Calculated properties

[SCAN] cubic Ba2NiSbO6 (No. 225): volume = 12.8 Å³/atom
[r²SCAN] trigonal CaCuAs (No. 157), neutral calcium-site vacancy (VCa), 27-atom supercell, elemental reference states: defect formation energy = 3.58 eV